DFT results

Pt7MnGe2 (I4/mmm, No. 139) by r2SCAN => log moment slope with log volume 0.23, hydrostatic bulk modulus 206 GPa
SnAgGeS4 (Imma, No. 74) by r2SCAN => states at Fermi level with spin-orbit coupling 0.41 per eV per atom
TiGe (Cmcm, No. 63) by r2SCAN (remark: metallic, and in good metals electrons carry most of the heat) => electronic thermal conductivity by Wiedemann Franz at 300 K 19 W/(m K), bulk over shear modulus 1.94, longitudinal sound speed 6.00 km/s, transverse sound speed 3.32 km/s, mean sound speed 3.70 km/s, Debye temperature 437 K, minimum lattice thermal conductivity 1.1 W/(m K)
ZnCu4Mn (P4/mmm, No. 123) by r2SCAN => calculated band gap 0.00 eV
Zr3AsTe3 (P21/m) by HSE06 => calculated band gap 0.00 eV
InCdF3 (C2/m, No. 12) by HSE06 => calculated band gap 1.49 eV
In3Au2PtY3 (P-62m, No. 189) by r2SCAN => reflectance (450 nm) 50 %, reflectance (550 nm) 51 %, reflectance (633 nm) 54 %, reflectance (650 nm) 54 %
Ni4La2SbP3 (P-4m2, No. 115) by r2SCAN => mean Bader basin volume (La) 19.8 Å³, mean Bader basin volume (Ni) 12.9 Å³, mean Bader basin volume (Sb) 19.9 Å³, mean Bader basin volume (P) 18.3 Å³
Na3PaV2Te6 (C2/m) by r2SCAN+rVV10 => net moment 0.50 μB per atom
MnRb2Br2Cl2 (Immm, No. 71) by r2SCAN+U+rVV10 => electron mass (along a) 0.45 m_e, electron mass (along b) 1.3 m_e, electron mass (along c) 1.5 m_e
Cs2Li2PbBr6 (C2/m) by r2SCAN shifted to the HSE06 gap + spin-orbit coupling => refractive index at long wavelengths 1.80, electronic permittivity 3.26, refractive index at 589 nm 1.86, birefringence at long wavelengths 0.044, birefringence at 589 nm 0.054, Abbe number 18
Y2Ni4GaSi3 (P-4m2) by r2SCAN => electrons per atom (filled shells, Y 4d) 2.2, band centre from the Fermi level (filled shells, Y 4d) -2.82 eV, electrons per atom (filled shells, Ni 3d) 8.9, band centre from the Fermi level (filled shells, Ni 3d) -2.28 eV, electrons per atom (filled shells, Ga 4s) 1.1, band centre from the Fermi level (filled shells, Ga 4s) -7.10 eV
WScB4 (Immm, No. 71) by r2SCAN => elastic constant (C44) 238 GPa, elastic constant (C55) 232 GPa, elastic constant (C66) 259 GPa
Ti5ScN4 (C2/m, No. 12) by r2SCAN => colour CIELAB (L*) 76, colour CIELAB (a*) 2, colour CIELAB (b*) 5, colour CIELAB (C*) 6
AuAg3Pd12 (P4/mmm, No. 123) by r2SCAN => calculated band gap with spin-orbit coupling 0.00 eV
In4AuRh2 (R-3m, No. 166) by r2SCAN => volume 21.0 Å³ per atom
Ti2O(PO4)2·H2O (P21, No. 4) by r2SCAN => electrons per atom (filled shells, O 2p) 5.0, band centre from the valence band top (filled shells, O 2p) -2.85 eV
TaNpK2O6 (Fm-3m, No. 225) by r2SCAN+U => quadrupole coupling size (Ta) 61.9 MHz, highest NQR line (Ta) 13.3 MHz, field gradient Vzz (O) 2.32 ×10²¹ V/m², field gradient's asymmetry (O) 0.32, quadrupole coupling size (O) 1.44 MHz, highest NQR line (O) 0.423 MHz
WCsF6 (C2/c, No. 15) by HSE06 => calculated least direct gap 2.16 eV
UCsTe2 (P63/mmc, No. 194) by r2SCAN+rVV10 => mean electron mass 0.51 electron masses
La2HfPt4Ge3 (P-4m2) by r2SCAN => electrons per atom (filled shells, La 5d) 2.1, band centre from the Fermi level (filled shells, La 5d) -2.63 eV, electrons per atom (filled shells, La 4f) 0.2, band centre from the Fermi level (filled shells, La 4f) -2.15 eV, electrons per atom (filled shells, Hf 5d) 2.9, band centre from the Fermi level (filled shells, Hf 5d) -2.90 eV
CrCaKBr6 (P-31c, No. 163) by r2SCAN+U+rVV10 => electrons per atom (filled shells, K 3p) 6.0, band centre from the valence band top (filled shells, K 3p) -11.81 eV, electrons per atom (filled shells, Cr 3d) 4.5, band centre from the valence band top (filled shells, Cr 3d) -1.96 eV, electrons per atom (filled shells, Br 4p) 5.6, band centre from the valence band top (filled shells, Br 4p) -1.31 eV
Mn3Ag2S6 (C2/m, No. 12) by r2SCAN => shear modulus 18.5 GPa, Young's modulus 49.3 GPa, Poisson ratio 0.33, density 4.60 g/cm³, hydrostatic bulk modulus 41.3 GPa, universal anisotropy index 5.1
Sc5Si3 (P63/mcm) by r2SCAN => mean Bader charge (Sc) 1.39 e, mean Bader charge (Si) -2.23 e
NiMgSrGe2 (I-4m2, No. 119) by r2SCAN => interband ε2 (0.5 eV) 38, interband ε2 (0.75 eV) 24, interband ε2 (1 eV) 13, interband ε2 (1.25 eV) 9.0, interband ε2 (1.5 eV) 8.6, interband ε2 (2 eV) 15
Au2RhSr6N (P21/c, No. 14) by r2SCAN => states at the Fermi level per eV per atom of its element (Sr 4d) 0.45, states at the Fermi level per eV per atom of its element (Rh 4d) 0.17, states at the Fermi level per eV per atom of its element (Au 5d) 0.027, states at the Fermi level per eV per atom of its element (N 2p) 0.29
BaGeAs2 (I-42d, No. 122) by r2SCAN+rVV10 shifted to the HSE06 gap => refractive index at 589 nm (across c) 4.32, refractive index at 589 nm (along c) 3.64
Ho3Pd4Ge4 (Immm) by r2SCAN => absorption of a small sphere in water (400 to 700 nm) 13 μm²/μm³, absorption of a small sphere in water (700 to 1350 nm) 6.0 μm²/μm³
In7Au3La (R-3c, No. 167) by r2SCAN => states at the Fermi level 0.24 per eV per atom
SnYLa (I4/mmm, No. 139) by r2SCAN => mean Bader charge (La) 1.28 e, mean Bader charge (Y) 0.95 e, mean Bader charge (Sn) -2.23 e
Cu2AgIn (Imm2) by r2SCAN => energy of formation 0.04 eV per atom
V2ZrMgO6 (P1, No. 1) by r2SCAN+U => hole mass (at 3° from [111]) 5.4 m_e, hole mass (at 7° from [1−11]) 36 m_e